{"compound": "ZrO2", "space_group": "P42/nmc", "system": "As on O's site", "method": "r²SCAN", "closest arsenic–oxygen distance, charge state +7 [Å]": 1.79, "arsenic displacement from the lattice site in the +7 charge state [Å]": 1.67, "closest arsenic–oxygen distance, charge state +5 [Å]": 1.78, "arsenic displacement from the lattice site in the +5 charge state [Å]": 1.63, "closest arsenic–oxygen distance, charge state +1 [Å]": 1.93, "arsenic displacement from the lattice site in the +1 charge state [Å]": 0.46}
{"compound": "wurtzite BeO", "space_group": "P6_3mc, no. 186", "system": "As on the O site", "method": "HSE", "closest arsenic–oxygen distance, charge state +5 [Å]": 1.76, "arsenic displacement from the lattice site in the +5 charge state [Å]": 1.23, "closest arsenic–oxygen distance, charge state +3 [Å]": 1.87, "arsenic displacement from the lattice site in the +3 charge state [Å]": 0.42, "closest arsenic–beryllium distance, charge state +2 [Å]": 2.18, "arsenic displacement from the lattice site in the +2 charge state [Å]": 0.18}
{"compound": "rhombohedral BaTiO3", "system": "As on the Ti site", "method": "HSE", "closest arsenic–oxygen distance, charge state +1 [Å]": 1.71, "arsenic displacement from the lattice site in the +1 charge state [Å]": 0.23, "closest arsenic–oxygen distance, charge state -1 [Å]": 1.83, "arsenic displacement from the lattice site in the -1 charge state [Å]": 0.34}